{"formula": "amorphous InGaZnO4 cooled from the melt at 270 K/ps", "case": "O atom (bonded to 1 Ga and 2 Zn; 3.31 Å from the defect) at an O vacancy (charge +2; the missing O was bonded to 1 Ga and 2 Zn; nearest metals Ga at 2.0 Å, Ga at 3.0 Å, Zn at 3.0 Å, Zn at 3.0 Å and Ga at 3.1 Å)", "xc": "r2SCAN meta-GGA", "remark": "such values missed their lab check; a learned potential made the glass; includes a lasting rearrangement of the glass", "¹⁷O quadrupolar coupling constant C_Q [MHz]": 5.80, "asymmetry parameter η of the electric field gradient tensor": 0.39}
{"formula": "Ge-H oxidation of GeF3-H by HO2⁻(aq)", "case": "stepwise oxidative pathway, 1 M etchant, 3 added explicit waters", "xc": "ωB97M-V/C-PCM//B3LYP-D4", "remark": "this method missed its lab check", "relative Gibbs energy of TS4 (2 H transfers, 25 °C, separated reactants taken as zero) [kJ/mol]": -23.4, "ΔG of adduct intermediate IM4 with respect to the separate reactants at 25 °C [kJ/mol]": -24.7, "free energy of the product complex with respect to the isolated reactants at 25 °C [kJ/mol]": -477.4}
{"formula": "gas-phase dissociative electron attachment e⁻ + GaMe2(tBu) → GaMe(tBu)⁻ + CH3", "xc": "ωB97M-V//ωB97X-D3(BJ)", "remark": "not checked against measurements", "Eth (thermochemical, 0 K) [eV]": 2.07}
{"formula": "wurtzite InN", "case": "Zn substitutional on In, -1 charge state, excluding phonon scattering by free carriers, isotropic average", "xc": "PBEsol (partly with r²SCAN force constants) + T-matrix and Boltzmann transport", "remark": "the same calculation in r2SCAN missed its lab check on dopants that give free carriers; the defect's scattering is probably a little low; the host's gap nearly or wholly closes in this functional", "critical defect density nc for a 10% loss of lattice thermal conductivity (LTC) at 300 K [cm^-3]": 2.7e+19, "critical defect density nc for a 50% loss of lattice thermal conductivity (LTC) at 300 K [cm^-3]": 4.1e+20}
{"formula": "TiSi2", "sg": "Fddd", "case": "free-standing 0.64 nm thick (001) film, with a the shortest axis and c the longest, 3 atomic layers, with 5.1 N atoms/nm² adsorbed in an ordered layer on the top face", "xc": "r2SCAN meta-GGA", "remark": "this method missed its lab check on elements' work functions", "average work function of the top and bottom surfaces [eV]": 4.04}
{"formula": "gaseous HNO3", "case": "name: nitric acid", "xc": "B2GP-PLYP-D3(BJ)//ωB97X-D3(BJ)", "remark": "not checked against measurements", "IP_ad (cation is a complex of weakly interacting fragments) [eV]": 10.91, "AEA (highly stretched anion) [eV]": 0.73, "VDE (pronounced bond lengthening in the anion) [eV]": 2.87}
{"formula": "ordered In0.125Al0.875N", "sg": "Cm", "case": "Zn substitutional on Al, atomically ordered alloy, substitution at the 4b Wyckoff site, 4 neighbouring N atoms, average site–N distance 1.90 Å", "xc": "HSE06 hybrid DFT", "Zn–N nearest-neighbour bond length for charge 0 [Å]": 2.02, "off-center displacement of Zn (charge state 0) [Å]": 0.07, "Zn–N nearest-neighbour bond length for charge -1 [Å]": 2.02, "off-center displacement of Zn (charge state -1) [Å]": 0.02}
{"formula": "amorphous sp²-bonded BN", "case": "reaction B-N + NH3 → B-NH2 + H-N of one molecule with one B-N bond, at one 1.46 Å bond picked as typical, with the attacked B bonded to 3 N, and the leaving N to 3 B at angles of 106° and 128° to the bond", "xc": "PBE0-D3(BJ) on r²SCAN+rVV10 geometries", "remark": "barely checked against measurements; the glass is a bond-switching model; other bonds change too; probably about 0.2 eV too low, to judge by coupled cluster on molecules; the highest of 2 saddles; the molecule is no longer intact at the start", "energy barrier relative to the most stable pre-reaction complex at the bond [eV]": 1.87}
{"formula": "aqueous-phase [Ag(C3H4N2)(OH)]", "case": "linear, singlet, ligand bound by 1 ring N, protonated at ring N; ligand, in any protonation state: imidazole", "xc": "ωB97M-V/SMD//B3LYP-D4 with no outer waters", "Ag–N(ring) Wiberg bond index": 0.28, "Wiberg bond order of the Ag–hydroxide bond": 0.32}
{"formula": "the gas-phase dissociative electron attachment e⁻ + C2F5CN → CF2CN + CF3⁻", "case": "parent molecule: pentafluoropropionitrile", "xc": "r²SCAN-D4//ωB97X-D3(BJ)", "remark": "not checked against measurements", "Eth (thermochemical, 0 K) [eV]": 1.76}
{"formula": "reaction Rh(C2H4)2(Cp)* → Rh(C2H4)(Cp)* + C2H4* on Rh(111) precovered with 5.1 H per nm²", "case": "lateral cell area: 1.57 nm²", "xc": "harmonic transition-state theory on RPBE//rev-vdW-DF2", "remark": "a lower path, on which other bonds change too, may exist; only an estimate, as no saddle converged; may be too fast, as any rise to the separated fragments isn't counted; the reactant is unbound in this method, so this means little", "base-10 logarithm of the forward reaction rate constant in s⁻¹ at 200 °C": 6.0, "base-10 logarithm of the forward reaction rate constant in s⁻¹ at 300 °C": 7.6, "base-10 logarithm of the forward reaction rate constant in s⁻¹ at 400 °C": 8.8}
{"formula": "wurtzite GaN with Mg on 6.25% of the cation sites and W on 2.08% of the cation sites", "case": "stress-free, one quasi-random Ga44Mg3WN48 cell, single domain", "xc": "r²SCAN+rVV10", "remark": "not checked against measurements", "stiffness tensor element c11 [GPa]": 342, "stiffness tensor element c12 [GPa]": 133, "stiffness tensor element c13 [GPa]": 98, "stiffness tensor element c33 [GPa]": 364, "stiffness tensor element c44 [GPa]": 91}